First-principles data

crystal & symmetry & system & method & remark & λ$_{ep}$ & electronic mean free path at T = 300 K [nm] \\
\hline
orthorhombic TiNbWAl$_{9}$ & Fmm2, no. 42 & - & PBEsol & doubtful & 0.082 & 19.69 \\
orthorhombic MoNZr & Pmn2$_1$, No. 31 & on the lattice of TiMoN & r2SCAN & - & 0.467 & 5.841 \\